Simulation summary

| Crystal | Symmetry | System | Theory | Result | lab value |
|---|---|---|---|---|---|
| Zn₄CuAs₃ | Cm | - | HSE06 | calculated Eg^dir 0.75 eV | - |
| PdCs₂Sb₂ | I4/m | - | HSE06 | calculated Eg^dir 1.19 eV | - |
| rock-salt ScN | Fm-3m | - | r²SCAN+rVV10 | calculated Eg^dir 1.27 eV | smallest direct gap = 2.1 eV (rock-salt) |
| double perovskite InNaRb₂F₆ | - | - | r²SCAN | calculated Eg^dir 6.48 eV | - |
| Ca2CuZn2P3 | P63/mmc | - | HSE06 | calculated Eg^dir 1.28 eV | - |
| strontium peroxide | I4/mmm | - | HSE06 | calculated Eg^dir 4.60 eV; D_calc 4.74 g/cm³; energy above the convex hull of competing phases 27 meV per atom | density = 4.78 g/cm³ (tetragonal, 298 K) |
| Ta₄SrO₁₁ | P6₃22 | - | HSE06 | calculated Eg^dir 5.23 eV; D_calc 7.85 g/cm³ | - |
| PtRb₂O₂ | Immm | - | r²SCAN | calculated Eg^dir 2.02 eV | - |
| Pt₂Be₂ZnS₅ | Imm2 | - | HSEsol | calculated Eg^dir 2.52 eV; D_calc 6.29 g/cm³; energy above the convex hull of competing phases 37 meV per atom | - |
| Mg₅GeAs₂ | R3̄m | - | HSE06 | calculated Eg^dir 1.35 eV | - |
| Cr₂SrRb₂O₈ | R3̄m | - | HSE06 | calculated Eg^dir 4.55 eV | - |
| rock-salt cesium hydride | Fm3̄m | treated as non-magnetic | r²SCAN+rVV10 | calculated Eg^dir 2.55 eV | CsH (Fm-3m): band gap = 4.4 eV (at zero pressure) |